InPd9 in No. 139 | GGA-PBE | magnetization M 0.00 μB per atom
LiMnGaF7 in C2 | r2SCAN+U | magnetization M 0.00 μB per atom
K2Ag4Se3 in C2/m | GGA-PBE | magnetization M 0.00 μB per atom
C3Ti2W in No. 164 | GGA-PBE | magnetization M 0.00 μB per atom
Ta3Os5 in I4/mmm | GGA-PBE | magnetization M 0.00 μB per atom
LiPtIn4 in I422 | GGA-PBE | magnetization M 0.00 μB per atom
Ni3Fe3O8 in R-3m | r2SCAN+U | magnetization M 0.00 μB per atom
SrNiSi2O6 in I4/m | r2SCAN+U | magnetization M 0.20 μB per atom
Ti3Mn8Al5 in I4/mmm | r²SCAN | magnetization M 1.23 μB per atom
Cd2OS in No. 122 | HSE | magnetization M 0.00 μB per atom
Li2Fe5S8 in C2 | r²SCAN | magnetization M 0.27 μB per atom
F6GaLiMg in No. 102 | r²SCAN | magnetization M 0.00 μB per atom
ZnBe3O4 in P63mc | r²SCAN | magnetization M 0.00 μB per atom
Be2GaLiS4 in No. 7 | GGA-PBE | magnetization M 0.00 μB per atom
zinc indium sulfide in No. 166 | GGA-PBE | magnetization M 0.00 μB per atom
BeLaPt2Si in No. 129 | GGA-PBE | magnetization M 0.00 μB per atom
GdFe2Ni3 in P6/mmm | GGA-PBE | magnetization M 0.09 μB per atom
ClGdO4Sb2 in No. 123 | r2SCAN+rVV10 | magnetization M 0.00 μB per atom
Lu3BiO3 in Imm2 | r²SCAN | magnetization M 0.00 μB per atom
Cu2GaSe4Tl in No. 121 | r²SCAN | magnetization M 0.00 μB per atom
AlReZr in No. 63 | GGA-PBE | magnetization M 0.00 μB per atom
NbSi in No. 63 | r²SCAN | magnetization M 0.00 μB per atom
LaSbF8 in Cccm | GGA-PBEsol | magnetization M 0.00 μB per atom
CoGeMn2Th in No. 107 | r²SCAN | magnetization M 0.00 μB per atom